Simulation summary

* TeI<sub>2</sub> in P4<sub>2</sub>/mnm, No. 136: r²SCAN+D3(BJ) atomic volume 49.2 Å^3/atom
* NbPt<sub>2</sub>Si<sub>3</sub> in Pmc2<sub>1</sub>, No. 26: PET-OMat-S (machine-learned potential) (remark: without LO-TO splitting) highest-frequency Γ mode without LO–TO splitting 391 cm^-1
* SrTiO<sub>3</sub> in Pm-3m, No. 221, fixed SrMnO<sub>3</sub> cell: RPBE Poisson's ratio (Hill) 0.246, polycrystalline longitudinal elastic wave velocity v<sub>l</sub> 8.556 km s⁻¹, polycrystalline transverse sound velocity 4.966 km s⁻¹, θ<sub>D</sub>^el 721.4 K [experiment: unstrained SrTiO3 (Pm-3m): Poisson's ratio = 0.24, Debye temperature = 490 K; unstrained SrTiO3 (perovskite, cubic, Pm-3m): longitudinal speed of sound = 8.029 km/s (298 K, Hill average of single-crystal constants, ultrasonic pulse), transverse speed of sound = 4.778 km/s (298 K, Hill average of single-crystal constants, ultrasonic pulse)]
* BaPbZr2O6 in Pmm2, -1% uniaxial strain along [010]: DFT (PBEsol) distance from Ba to its farthest first-shell neighbor 3.128 Å, ⟨ε<sub>⊥</sub>⟩ 0.257 %
* Y<sub>2</sub>HfTiO<sub>7</sub> in Cm, No. 8, under 10 GPa: DFT (r2SCAN) (remark: doubtful) hole effective mass (harmonic mean over directions) 3.719 mₑ
* InB<sub>2</sub>N<sub>3</sub> in P3m1, No. 156: rev-vdW-DF2 crystal density 4.591 g cm⁻³, avg. NN distance r<sub>NN</sub> 1.776 Å, length of lattice vector a 2.649 Å, lattice parameter c 21.24 Å, avg. 1NN shell distance (In site) 2.282 Å
* SiGeO<sub>4</sub> in Cmmm, No. 65: SCAN heat of formation -2.38 eV per atom
* cuprostibite (Cu<sub>2</sub>Sb): vdW-DF2 N(E) within ~0.2 eV of E<sub>F</sub> 0.378 states/eV per atom
* LiLaV<sub>2</sub>O<sub>7</sub> in I-4m2, No. 119, fixed LiLaNb<sub>2</sub>O<sub>7</sub> cell: DFT (r2SCAN) avg. NN distance r<sub>NN</sub> 1.950 Å, average V-site bond length (5 nearest neighbors) 1.898 Å
* Na<sub>2</sub>AgF<sub>4</sub> in Cmmm, No. 65: SevenNet-0 (machine-learned potential) heat of formation -1.99 eV per atom
* Al<sub>3</sub>PAsSb in Imm2, No. 44: PET-OMat-S (machine-learned potential) (remark: without LO-TO splitting) highest-frequency Γ mode without LO–TO splitting 392 cm^-1
* Ag<sub>2</sub>CuSn in Pmm2, No. 25: DFT (r2SCAN) N(E) within ~0.2 eV of E<sub>F</sub> 0.253 states/eV per atom
* Co2Ag in I4/mmm, -2.4% biaxial strain in the (001) plane: DFT (PBEsol) net magnetization 1.04 μB per atom
* HfTaC<sub>2</sub> in P4/mmm, No. 123, fixed TiTaC<sub>2</sub> cell: DFT (PBE) wavenumber of the lowest-lying optical phonon at the Brillouin zone centre (negative if imaginary) 178.9 cm^-1
* TaNbC<sub>2</sub> in P-6, No. 174: DFT (PBE) length of lattice vector a 5.299 Å, lattice parameter c 6.022 Å, crystal density 10.14 g cm⁻³, avg. NN distance r<sub>NN</sub> 2.167 Å, shortest Nb nearest-neighbour distance 2.153 Å, distance from Nb to its farthest first-shell neighbor 2.205 Å
* Li<sub>4</sub>SrCS in P-6m2, No. 187: DFT (PBEsol) crystal density 2.188 g cm⁻³, avg. NN distance r<sub>NN</sub> 2.257 Å, length of lattice vector a 4.488 Å, lattice parameter c 6.936 Å, avg. 1NN shell distance (Li site) 2.733 Å
* TaNbN<sub>2</sub> in Ama2, No. 40, (100) in-plane biaxial strain of +1.6%: DFT (PBE) length of lattice vector a 5.752 Å, cell length b 6.006 Å, lattice parameter c 10.40 Å, crystal density 11.16 g cm⁻³, avg. NN distance r<sub>NN</sub> 2.244 Å, shortest Ta nearest-neighbour distance 2.238 Å
* CrGe2S3 in Immm, -1.2% uniaxial strain along [001]: DFT (PBEsol) atomic volume 17.6 Å^3/atom
* V<sub>6</sub>AlSiC<sub>4</sub> in P-6m2, No. 187: DFT (PBEsol) heat of formation -0.60 eV per atom
* Cu<sub>2</sub>ZnSnO<sub>4</sub> in P-3m1, No. 164: revTPSS N(E) within ~0.2 eV of E<sub>F</sub> 0.585 states/eV per atom
* Pb<sub>2</sub>BiTaO<sub>6</sub> in P4/mmm, No. 123: MACE-MPA-0 (machine-learned potential) (remark: without LO-TO splitting) highest-frequency Γ mode without LO–TO splitting 759 cm^-1
* PtAg in P-6m2, No. 187: DFT (PBEsol) N(E) within ~0.2 eV of E<sub>F</sub> 0.389 states/eV per atom, average Fermi velocity 8.704 10⁵ m/s
* TiZrPTe<sub>2</sub>, two-dimensional structure, uniaxial strain ε<sub>yy</sub> = +1.2%, y in-plane and ⊥ shortest lattice vector: PW91 WF 5.07 eV
* Sr2TiRuO6 in P4/mmm: vdW-DF-cx (remark: doubtful) spin polarization ratio near the Fermi energy 11.75 %, largest on-site spin moment 0.200 Bohr magnetons